Simulation summary

VCo<sub>6</sub>Ge [P4/mmm], biaxially strained by -1% in the (001) plane
functional: GGA-PBEsol
magnetic moment per atom: 0.6 Bohr magnetons per atom

Y2C electride [R-3m]
functional: DFT-LDA
mean density of states in a window of roughly ±0.2 eV centred on E<sub>F</sub>: 0.956 states/eV per atom
mean magnitude of the group velocity on the Fermi surface: 2.158 10⁵ m/s

LaMnTiGe<sub>2</sub> [I-4m2]
functional: DFT-LDA
m<sub>L</sub> (most magnetic element): 0.038 μB
ν<sub>H</sub>: 0.301
longitudinal wave speed c<sub>L</sub> in a polycrystal: 4.985 km/s
aggregate shear-wave velocity V<sub>S</sub>: 2.660 km/s
θ<sub>D</sub> from elastic constants: 337.1 K

C<sub>5</sub>H<sub>10</sub>N<sub>2</sub>Te<sub>2</sub> [C2/c], at a pressure of 2 GPa
functional: r2SCANh
calculated energy band gap: 2.0 eV

ordered Ga<sub>0.5</sub>Al<sub>0.5</sub>P<sub>0.5</sub>As<sub>0.5</sub> [P3m1], biaxially strained by -1.5% in the (0001) plane
functional: GGA-PBEsol
remark: doubtful
average ε<sub>∞</sub>: 10.33
static refractive index n(0) averaged over directions: 3.214

Ru<sub>8</sub>Ga [I4/mmm]
functional: PBEsol+DMFT
calculated energy band gap: 0.0 eV

SrPd<sub>2</sub>AsP<sub>3</sub> [Imm2], biaxially strained by -1.6% in the (010) plane
functional: PBEsol+DMFT
calculated energy band gap: 0.0 eV

ordered Mg<sub>0.5</sub>Zn<sub>0.5</sub>S<sub>0.5</sub>Se<sub>0.5</sub> [R3m]
functional: r²SCAN
remark: doubtful: it includes the strain energy of another functional's geometry
E<sub>f</sub>: -1.2 eV/atom